crystal & system & functional & remark & log10 of the reactive uptake coefficient at 300 °C, excluding site blocking by the layer \\
\hline
reaction Ru(C6H6)(chd)* → Ru(C6H6)* + chd* on Ru(0001) precovered with 7.5 O per nm² & 1.59 nm² cell, chd: 1,3-cyclohexadiene & harmonic transition-state theory on RPBE//rev-vdW-DF2 & may be too fast, as any rise to the separated fragments isn't counted & -43.0 \\
reaction Mo((CH3)3CN)2(N(CH3)2)2* → Mo((CH3)3CN)(N(CH3)2)2* + (CH3)3CN* on Mo(110) precovered with 1.1 (CH3)3CN per nm² & 1.75 nm² cell & harmonic transition-state theory on r2SCAN+rVV10//rev-vdW-DF2 & the same calculation in rev-vdW-DF2 missed its lab check on clean surfaces' barriers; only an estimate, as no saddle converged; may be too fast, as any rise to the separated fragments isn't counted & 0.0 \\